Compound, System, Method, Remark, Result
(0001)-oriented SiC (4H polytype) with one hydrogen atom bonded to each uppermost silicon atom, "band of the skeletal bend at Mo bonded to Cl, two O and Si (mixed with the Mo-Cl stretch of Cl bonded to Mo; one mode per cell) at the reacting site after the step Si-H* + MoO2Cl2 → Si-MoO2Cl* + HCl, simulation cell of 1.0 nm²", rev-vdW-DF2, the product may have lower forms, harmonic wavenumber 333 cm-1
zincblende boron nitride, Mo interstitial defect (Moᵢ), DD-RSH-CAM, a lower state may be missing; not converged with the cell's size; less sure for a partly filled d or f shell; this method missed its lab check, transition level above valence band (+1/0) 2.72 eV; transition level below conduction band (+1/0) 3.82 eV; transition level above valence band (0/-2) 5.97 eV; transition level below conduction band (0/-2) 0.57 eV
wurtzite Al0.83Sc0.17N with In on 8.33% of the cation sites, "stress-free, one quasi-random Al36Sc8In4N48 cell, single domain", r2SCAN meta-GGA, not checked against measurements, "piezoelectric constant e33 1.78 C/m²; piezoelectric constant e31 -0.64 C/m²; piezoelectric constant e15 -0.30 C/m²; piezoelectric constant e31,f of a clamped film -1.38 C/m²"
amorphous Ta₂O₅ with 4.7×10¹⁴ OH/cm², "reaction C5H7O2* + H2O → Hacac + OH* at a full inhibitor layer of acetylacetone (enol) (bound by Hacac + OH* → C5H7O2* + H2O; 3.1 per nm²), supercell area of 1.27 nm²", r2SCAN+rVV10, this method missed its lab check on layers' densities and losses; one patch of a glass that a learned potential made; the slab has a lower form; the top comes before the co-reactant splits, activation barrier (from the adsorbed state) 0.46 eV; transition-state energy (relative to the separated reactants) -0.11 eV